Calculated properties

| formula | case | method | remark | log10 of the rate constant of the reaction from the adsorbed state in s⁻¹ (250 °C) |
|---|---|---|---|---|
| OH-terminated amorphous SiO2 (4.1 OH nm⁻²) | reaction Si(OH)(OtBu)3 → C12H27O4Si* + H* (by O-H scission, and then H2O leaves to the gas; Si(OH)(OtBu)3 = tris(tert-butoxy)(hydroxy)silane) at a full inhibitor layer of (dimethylamino)trimethylsilane (bound by SiMe3(NMe2) + H* → SiC3H9* + C2H7N; 2.8 per nm²), 1.45 nm² supercell, gas pressure 10 Pa | transition-state theory on HSE06-D3(BJ)//r2SCAN+rVV10 | not checked against measurements; a higher saddle may lie on the way; an unconfirmed saddle; one patch of a glass that a learned potential made; the slab has a lower form; with estimated vibrations | -16.5 |
| amorphous HfO2 with 6.7 OH per nm² | reaction O-[C6H15Si]* + Hf(NMe2)4 → O-Hf(NMe2)3* + [C6H15Si]NMe2 (Hf(NMe2)4 = tetrakis(dimethylamido)hafnium) at a full inhibitor layer of butyl(dimethylamino)dimethylsilane (bound by SiMe2(nBu)(NMe2) + H* → SiC6H15* + C2H7N; 2.5 per nm²), less one molecule per cell,, 1.19 nm² cell, gas at 10 Pa | transition-state theory on HSE06-D3(BJ)//r2SCAN+rVV10 | not checked against measurements; from a constrained structure, not a true saddle; one patch of a glass that a learned potential made; with estimated vibrations | -5.2 |
| Cl-covered Cu(100) (θ = 0.5 ML, fourfold hollow, c(2×2)) | reaction Cl* + MoO2Cl2 → MoO2Cl3* (bound by one of its O in the place of that Cl), 1.01 nm² supercell, gas pressure 10 Pa | transition-state theory on optB88-vdW//r2SCAN+rVV10 | r2SCAN+rVV10 missed its lab check on sticking probabilities; a higher saddle may lie on the way; the saddle may be that of another motion; with estimated vibrations | 3.7 |
| bare W(110) | reaction [C8H17S]* + HfCp(NMe2)3 → NMe2* + [C8H17S]Hf(C5H5)(NMe2)2 (HfCp(NMe2)3 = (cyclopentadienyl)tris(dimethylamido)hafnium) at a full inhibitor layer of 1-octanethiol (bound by OctSH → C8H17S* + ½ H2; 6.1 per nm²), less one molecule per cell,, 1.48 nm² cell, gas at 10 Pa | transition-state theory on rev-vdW-DF2//r2SCAN+rVV10 | not checked against measurements; an inhibitor lifts off the surface, over an unknown barrier; from a constrained structure, not a true saddle; with estimated vibrations | -56.1 |